Computed values

## Li2YAlSe2S2 in C2
DFT (r2SCAN) results
remark: without LO-TO splitting
highest optical phonon frequency at Γ: 420 cm^-1

## CdCu2S4Si in #31, -1.5% uniaxial deformation along [010]
evGW@r²SCAN results
remark: doubtful: the differences between the cells may be largely numerical noise or rounding
theoretical minimum direct band gap: 2.068 eV
experiment: unstrained CdCu2S4Si (orthorhombic, Pmn21): band gap = 2.45 eV

## TiZr in #187, 3:3 superlattice
DFT (PBEsol) results
ρ_calc: 5.902 g cm⁻³
⟨dNN⟩: 2.916 angstrom
cell parameter a: 3.038 angstrom
lattice parameter c: 14.69 angstrom
Ti–neighbour distance averaged over the 12 closest atoms: 2.959 angstrom
Zr–neighbour distance averaged over the 12 closest atoms: 3.093 angstrom

## F8MgO2PV in #8
GW (G₀W₀@r²SCAN) results
theoretical minimum direct band gap: 6.846 eV

## Fr2MnI2Cl4 in I4/mmm
r²SCAN+rVV10 results
cell volume per atom: 32.9 Å³/atom

## NNbTa in #129
rev-vdW-DF2 results
remark: without LO-TO splitting
highest optical phonon frequency at Γ: 580 cm^-1

## Br4Cl2NaRbTe in #5
DFT (r2SCAN) results
theoretical energy band gap: 2.95 eV

## Al3Ni in #12
PET-OMAD-S (machine-learned potential) results
remark: without LO-TO splitting
highest optical phonon frequency at Γ: 392 cm^-1